First-principles data

When the etch step (*Ge)Ge(OH)3 + H2O(g) → *GeH + Ge(OH)4(g) (H2O breaking the last Ge-Ge back bond; once the site has reacted with 2 H2O) on Ge(111) with a single hydrogen atom chemisorbed on each first-layer germanium atom (periodic slab with a lateral area of 1.25 nm²) is calculated with r²SCAN+rVV10 (remark: may include the relief of strain in an etched pit), the length of the new Ge-H bond in the product is 1.53 Å.